Simulation summary

## MnAgAu₂S₄ (space group I4̄2m)
DFT (LDA) results
remark: doubtful: it includes the strain energy of another functional's geometry
heat of formation: -0.14 eV atom⁻¹